Simulation summary

[LAK] TiV2W3N6 [Imm2]: calculated band gap Eg = 0.0 eV
[HSE06@PBE] BGaAlP3 [Imm2], (010) surface, 7.2 Å film: ionization potential (IP) = 5.4 eV
[PBE] Mo3CrN4 [P-3m1, #164] (remark: doubtful): lattice constant a = 2.838 Å, length of lattice vector c = 11.06 Å
[PBEsol] HfZrO4 [P21/m]: ΔEf = -3.6 eV per atom